DFT results

Formula & Symmetry & Theory & Photon energy at which the direct absorption coefficient reaches 10 μm⁻¹ [eV] & Linear absorption coefficient (direct transitions, 589 nm) [per μm] & η_max of an ideal 0.5 μm thick solar cell (direct transitions only) [%] \\
\hline
GaLiK2F6 & #225 & r2SCAN shifted to the HSE06 gap & 9.65 & 0.00 & 0.0 \\